CdIn2SiP4 [I-42m]
functional: r2SCAN
theoretical density: 4.37 g/cm³
energy of cohesion: 3.34 eV/atom

NaBi2InO6 [P3]
functional: r2SCAN
theoretical density: 7.83 g/cm³
E_hull (compound itself excluded from the hull): 53 meV atom⁻¹
energy of cohesion: 3.88 eV/atom

Tl4(HAsO4)2·H2O [C2]
functional: r²SCAN+rVV10
theoretical density: 6.41 g/cm³
E_hull (compound itself excluded from the hull): 43 meV atom⁻¹
energy of cohesion: 3.80 eV/atom

Ca2GaGe3 [P63mc]
functional: r2SCAN
theoretical density: 4.45 g/cm³
energy of cohesion: 3.64 eV/atom
D(EF): 0.216 per eV per atom

KAcThTe4S2 [I4mm]
functional: r²SCAN+rVV10
theoretical density: 6.44 g/cm³
E_hull (compound itself excluded from the hull): 167 meV atom⁻¹
energy of cohesion: 4.44 eV/atom
D(EF): 0.29 per eV per atom

Au2O3 (auric oxide) [Fdd2]
functional: r²SCAN+rVV10
theoretical density: 11.32 g/cm³
E_hull (compound itself excluded from the hull): -63 meV atom⁻¹
energy of cohesion: 3.41 eV/atom
measured: density 11.33 g/cm³

Nb2MoB [Cmcm]
functional: r2SCAN
theoretical density: 8.62 g/cm³
E_hull (compound itself excluded from the hull): 42 meV atom⁻¹
D(EF): 0.49 per eV per atom

Ra2AsCl [R-3m]
functional: r²SCAN+rVV10
theoretical density: 5.95 g/cm³
E_hull (compound itself excluded from the hull): -13 meV atom⁻¹
energy of cohesion: 3.83 eV/atom

LiInI [P-1]
functional: r²SCAN+rVV10
theoretical density: 4.83 g/cm³
energy of cohesion: 2.73 eV/atom
D(EF): 0.20 per eV per atom

LiCu3Be(BF4)F8 [P1]
functional: r²SCAN+rVV10
theoretical density: 3.80 g/cm³
energy of cohesion: 4.46 eV/atom

C15 LaRu2 [Fd-3m]
functional: r2SCAN
theoretical density: 9.97 g/cm³
E_hull (compound itself excluded from the hull): 62 meV atom⁻¹
D(EF): 1.01 per eV per atom

LuOI (lutetium oxyiodide) [P4/nmm]
functional: vdW-DF3-opt2
theoretical density: 7.81 g/cm³
E_hull (compound itself excluded from the hull): -85 meV atom⁻¹

K3Be2F7 [P21212], no spin
functional: r²SCAN+rVV10
theoretical density: 2.52 g/cm³
energy of cohesion: 4.73 eV/atom

AgAu(SeO4)2 [P-1]
functional: r²SCAN+rVV10
theoretical density: 6.05 g/cm³
E_hull (compound itself excluded from the hull): 30 meV atom⁻¹
energy of cohesion: 3.41 eV/atom

Tl2SnAs2Se6 [P-3]
functional: rev-vdW-DF2
theoretical density: 6.03 g/cm³
E_hull (compound itself excluded from the hull): 1 meV atom⁻¹

HfTaN2 [P63/mmc]
functional: r2SCAN
theoretical density: 14.56 g/cm³
energy of cohesion: 7.44 eV/atom
D(EF): 0.446 per eV per atom

Hg2TaOF5 [Amm2]
functional: r²SCAN+D4
theoretical density: 6.89 g/cm³
E_hull (compound itself excluded from the hull): 10 meV atom⁻¹

orthorhombic perovskite barium zirconium sulfide
functional: r²SCAN+rVV10
theoretical density: 4.34 g/cm³
E_hull (compound itself excluded from the hull): -32 meV atom⁻¹
energy of cohesion: 5.65 eV/atom

LiP4 [C2/m]
functional: r2SCAN
theoretical density: 2.26 g/cm³
E_hull (compound itself excluded from the hull): 81 meV atom⁻¹
energy of cohesion: 3.26 eV/atom

PtZnGa [F-43m]
functional: PBE
theoretical density: 10.24 g/cm³
E_hull (compound itself excluded from the hull): 33 meV atom⁻¹
energy of cohesion: 3.57 eV/atom
D(EF): 0.40 per eV per atom

GaF3 [Fd-3m]
functional: r2SCAN
theoretical density: 3.31 g/cm³
E_hull (compound itself excluded from the hull): 17 meV atom⁻¹
energy of cohesion: 4.25 eV/atom
measured: GaF3 (R-3c): cohesive energy 4.35 eV per atom (heats of formation); GaF3 (trigonal, R-3c): density 4.47 g/cm³ (heated in F2 at 630 C)

LiNbWO6 [R3]
functional: r²SCAN+rVV10
theoretical density: 6.12 g/cm³
E_hull (compound itself excluded from the hull): 14 meV atom⁻¹
energy of cohesion: 6.37 eV/atom

SrAlTcO6 [F-43m]
functional: r2SCAN
theoretical density: 4.82 g/cm³
energy of cohesion: 5.49 eV/atom

Ca3Ni4In4 [I-43m]
functional: r2SCAN
theoretical density: 5.84 g/cm³
E_hull (compound itself excluded from the hull): 15 meV atom⁻¹
energy of cohesion: 3.49 eV/atom
D(EF): 0.47 per eV per atom